Simulation summary

When Y at the Σ13 (431)[-111] STGB in bcc Mo (solute swapped for a Mo atom 1.7 Å from the plane of the boundary, one per 1.01 nm² of boundary area) is calculated with r²SCAN (remark: this method missed its lab check), the segregation energy from a substitutional site in bulk Mo (negative if bound) is -0.45 eV.